Crystal & Functional & Remark & n-type Schottky barrier [eV] & p-type Schottky barrier [eV] \\
\hline
cubic YSe(100)/hexagonal InN(10-10) stack & r2SCAN+rVV10 with HSE06 band edges & this method failed a lab check: a barrier's change between two metals on one substrate & -0.79 & 1.48 \\
Fm-3m NdSe(100) on Cmcm BaZnOS(010) & r2SCAN+rVV10 with HSE06 band edges & this method failed a lab check: a barrier's change between two metals on one substrate; 4f levels left out & 0.17 & 3.21 \\